CuF₃ in C2/m, monoclinic by HSE06+D3(BJ) (remark: doubtful: the result may have an error that comes from the set-up or the analysis) → strong-absorption edge at α = 10 × 10⁴ cm⁻¹ 4.035 eV, reflectivity at 589 nm 8.689 %, n(589 nm) 1.836, n(193 nm) 0.672, optical constant k at λ = 193 nm 0.945
CdAs₂ in I4₁22, tetragonal, (110) in-plane biaxial strain of +1% by mBEEF → strong-absorption edge at α = 10 × 10⁴ cm⁻¹ 1.804 eV, reflectivity at 589 nm 42.43 %, n(589 nm) 4.532, optical constant k at λ = 589 nm 0.942, n(193 nm) 1.278, optical constant k at λ = 193 nm 2.199
CuNbO₃ in P2₁/c, monoclinic, (100) in-plane biaxial strain of -0.8% by HSE → strong-absorption edge at α = 10 × 10⁴ cm⁻¹ 2.337 eV, reflectivity at 589 nm 28.50 %, n(589 nm) 3.289, optical constant k at λ = 589 nm 0.062, n(193 nm) 2.590, optical constant k at λ = 193 nm 1.121
Rb₂Ag₂HfSe₄ in C222, orthorhombic by AK13 → strong-absorption edge at α = 10 × 10⁴ cm⁻¹ 3.474 eV, reflectivity at 589 nm 14.55 %, n(589 nm) 2.233, optical constant k at λ = 589 nm 0.000, n(193 nm) 1.774, optical constant k at λ = 193 nm 0.932
Y₂ZnSnO₆ in C2/m, monoclinic by GGA-PBEsol → strong-absorption edge at α = 10 × 10⁴ cm⁻¹ 4.262 eV, reflectivity at 589 nm 14.63 %, n(589 nm) 2.239, optical constant k at λ = 589 nm 0.000, n(193 nm) 2.700, optical constant k at λ = 193 nm 1.122
Cu₂CdSiTe₄ in Fmm2, orthorhombic by TM → strong-absorption edge at α = 10 × 10⁴ cm⁻¹ 1.545 eV, reflectivity at 589 nm 33.48 %, n(589 nm) 3.522, optical constant k at λ = 589 nm 0.854, n(193 nm) 1.563, optical constant k at λ = 193 nm 2.327
ordered Mg₂Zn₀.₅Hg₀.₅As₂ in P3m1, trigonal, under uniaxial strain of -3% in the [0001] direction by HSE → strong-absorption edge at α = 10 × 10⁴ cm⁻¹ 1.980 eV, reflectivity at 589 nm 38.43 %, n(589 nm) 4.151, optical constant k at λ = 589 nm 0.661, n(193 nm) 1.347, optical constant k at λ = 193 nm 2.631
coesite (SiO2) in C2/c, +2% biaxial strain in the (100) plane, other dimensions held by r²SCAN → strong-absorption edge at α = 10 × 10⁴ cm⁻¹ 8.231 eV, reflectivity at 589 nm 4.999 %, n(589 nm) 1.576, optical constant k at λ = 589 nm 0.000, n(193 nm) 1.723, optical constant k at λ = 193 nm 0.000 [expt.: unstrained SiO2 (coesite, C2/c): refractive index 1.59 (at 589 nm, mean index)]